Computed values

1. Dy6Al2O [Fm-3m]: r²SCAN magnetic moment 3.24 μB/atom
2. LiSmPd2P2 [P-3m1], -2.4% uniaxial strain along [1-100]: BEEF-vdW magnetic moment 0.93 μB/atom
3. FePtB2 [Amm2]: DFT-LDA magnetic moment 0.21 μB/atom
4. LaCe2In2 [Imm2]: GGA-PBEsol magnetic moment 0.26 μB/atom
5. TbPtP [F-43m]: LDA (VWN) magnetic moment 2.00 μB/atom
6. Co2TiCu2 [R-3m]: r²SCAN magnetic moment 0.54 μB/atom
7. La2NiO4 [I4/mmm], +3% uniaxial deformation along [001]: LDA+U (remark: not the ground state) magnetic moment 0.29 μB/atom
8. La2NiGaO6 [C2/m], alternating spin-up and spin-down (110) planes: HSE magnetic moment 0.00 μB/atom
9. RuFeCo4 [Pmmm], fixed RuFeIr4 cell: r²SCAN magnetic moment 2.01 μB/atom
10. RbIn2TiCl6 [R3], +1.5% biaxial strain parallel to (0001), zero out-of-plane strain: GGA-PBEsol magnetic moment 0.10 μB/atom
11. Ca3HfTiMnO9 [P3m1]: DD-r²SCANH magnetic moment 0.20 μB/atom
12. Mo3Co2Cu3 [R32], on the lattice of Mo3Ir2Cu3: r²SCAN+rVV10 magnetic moment 0.28 μB/atom
13. Nb2MnFeIr2Al2 [P-4m2], +1.5% biaxial strain parallel to (001), zero out-of-plane strain: HSE magnetic moment 0.18 μB/atom
14. CoPt2Cu2Al [Fmm2]: r²SCAN (remark: doubtful: the cells may be in different spin or electronic states, so their differences needn't come from the stated change) magnetic moment 0.30 μB/atom
15. ZnMoF6 [P4/mmm], P4/mmm order with 67% unlike pairs: TASK magnetic moment 0.25 μB/atom
16. PbCaFeN2 [C2/m]: HSE magnetic moment 0.60 μB/atom